1. α-quartz SiO₂ in P3₂21, no. 154, S-Sn pair (S_O–Sn_Si), charge +3, spin 1/2, about C1 symmetry, nucleus: S with 2 O at 1.55 Å, part of the defect and with the most spin: r²SCAN on HSE06 geometries (remark: the isotropic part lacks core polarization) isotropic hyperfine parameter a for ³³S 83.5 MHz, ³³S anisotropic hf interaction constant b (A_parallel = a_iso + 2b) 80.5 MHz
2. gas-phase dissociative ionization e⁻ + ScCp2H → ScCpH⁺ + Cp + 2 e⁻: PBE0-D3(BJ)//ωB97X-D3(BJ) (remark: not checked against measurements) Eth (thermochemical, 0 K) 10.18 eV
3. monoclinic HfO₂ in P2₁/c, no. 14, Al-Ta pair (Al_Hf–Ta_Hf), in its lowest form at each charge: DD-r²SCAN (remark: the pair may not be bound; its two charges lie on unlike sites or axes; not checked against measurements) trap level Et − Ev (1-/2-) 5.83 eV, rate of change with pressure of ET − EV for the (-1/-2) level 29 meV/GPa, pressure derivative of the (-1/-2) level depth below the conduction-band minimum -21 meV/GPa
4. reaction ScCp3* → Sc(cyclo[CCHCHCHCH])Cp2* + H* on Al/Sc-terminated Al3Sc(111) precovered with 10.3 Sc per nm², 2.03 nm² cell: optB88-vdW//rev-vdW-DF2 (remark: the same calculation in rev-vdW-DF2 missed its lab check on clean surfaces' barriers; the barrier may be far too high, as the top wasn't joined to the reactant; no saddle, as the path falls straight to the products; further bonds break past the saddle) maximum energy along the proposed reaction path, relative to the gas-phase reactant -3.63 eV
5. Al₅W in P6₃22, no. 182, C-vacancy pair (Cᵢ–v_Al), vacancy on the 2b Al site: RPBE (remark: not checked against measurements) relative formation energy of C (most stable site = 0) under extreme Al-rich conditions, at which a native defect forms at no energy cost 1.26 eV, relative formation energy of C (most stable site = 0) under extreme W-rich conditions, at which a native defect forms at no energy cost 0.78 eV, defect formation energy relative to the lowest-energy C site, with chemical potentials halfway between their extremes 1.02 eV
6. C on O's site with added H near the interface of amorphous Al2O3 on amorphous InGaZnO4, 0.1 Å into the amorphous InGaZnO4 from interface 2: TASK (remark: one site in one model; the passivant doesn't stay bonded at the defect; the defect moves or rebonds away from this site; includes a wider rearrangement of the stack; an unsure charge correction; its depth differs with its charge; the same calculation in HSE06 missed its lab check) E(+7/+3) − EV, with EV of amorphous InGaZnO₄ 1.43 eV
7. second transition state in the aqueous oxidation of the Si-H bond of Si(SiH3)F2-H (a cluster model of silicon) by peracetic acid with HF, 3 further explicit waters, etchant at 1 mol/L, its parts already together, multistep oxidation; at this point: H-O forms, Si-H breaks, O-O breaks and H transfer: B3LYP-D4/C-PCM Si–H_LG distance (LG: leaving group) 1.570 Å, magnitude of the imaginary wavenumber 533 1/cm
8. amorphous-phase In₂O₃, In atom (bonded to 5 O; 3.96 Å from the defect) at an O vacancy holding one H (charge -1; as H on metal; the missing O was bonded to 4 In; nearest metals In at 1.9 Å, In at 2.2 Å, In at 2.4 Å, In at 2.4 Å and In at 3.4 Å): r²SCAN (remark: not checked against measurements; a learned potential made the glass; it may ionize in a larger cell; metals trap two of the electrons, and in HSE06 such forms are almost never as stable as charge +1; includes a lasting rearrangement of the glass; without the cell's charged background, about 0.2 eV higher per unit of positive charge; with the core hole its sign may differ) In 1s binding energy shift in the initial-state approximation, relative to the In mean in the pristine film -0.23 eV, initial-state In 1s core-level shift (CLS) from the same atom's binding energy in the pristine structure 0.01 eV